Simulation summary

1. gaseous bis(cyclopentadienyl)iron (FeCp2), Fe atom (bonded to 10 C), one molecule in free space: r²SCAN+rVV10 bond distance R(Fe–C) 2.03 Å